First-principles data

compound, space group, case, method, electronic density of states near the Fermi level (within about 0.2 eV) [states/eV per atom]
MgHf4Zn, P4/mmm, "(101) surface, 12.2 Å film", r2SCAN+rVV10, 0.757
Mg-Bi compound MgBi2, C2/m, "(100) face, 10.2 Å film", vdW-DF3-opt2, 0.547